Within HSE06, Ru substituting for Ir (next to 12 Ir) in NbIr7 (Fm-3m) (1 in 28) (remark: doubtful) is found to have a substitutional energy of -0.2 eV.